Crystal & Case & Theory & Remark & Ru 3d5/2 relative binding energy (substrate line set to zero) [eV] \\
\hline
bare RuAl(110) & surface Ru atom (bonded to 6 Al and 4 Ru, and to Si of the adsorbate; level with the adsorbate-free surface's top heavy atom) beside reacted SiF4 (split into F3Si (on Ru) and F (on Al and Ru)), coverage 1.00 per nm² & PBEsol ΔSCF on r2SCAN+rVV10 geometries & its lab check passed, but had no case like this; other products may be lower & 0.19 \\